Calculated properties

clean RuAl(110), surface Ru atom (bonded to H, 6 Al and 4 Ru; 0.1 Å above the adsorbate-free surface's top heavy atom; one of 2 alike) beside reacted SiH3(NiPr2) (split into C6H15NSi (on Al and Ru) and 2 × H (on Ru)), coverage 1.00 per nm² / r2SCAN+rVV10 (remark: other products may be lower) / d_Ru-H: 1.97 Å / min. Ru-Al bond distance: 2.52 Å / largest bond length d(Ru–Al): 2.61 Å / shortest Ru–Ru bond length: 2.99 Å / largest bond length d(Ru–Ru): 3.04 Å
bare Ru(0001), surface Ru atom (bonded to H and 9 Ru; level with the adsorbate-free surface's top heavy atom; one of 4 alike) beside reacted H2S (split into S (on Ru) and 2 × H (on Ru)), coverage 0.99 per nm² / r2SCAN+rVV10 (remark: other products may be lower) / d_Ru-H: 1.91 Å / shortest Ru–Ru bond length: 2.58 Å / largest bond length d(Ru–Ru): 2.72 Å